[DFT-PBEsol] NiRu3Si8 (Pm-3m): density of states within about 0.4 eV of the Fermi energy = 0.474 states/eV per atom, excess enthalpy over a mechanical mixture of Fm-3m NiSi2 and Fm-3m RuSi2 = -38.69 meV/atom, polycrystalline shear modulus in the Voigt-Reuss-Hill approximation = 19.62 GPa, VRH Young's modulus = 56.75 GPa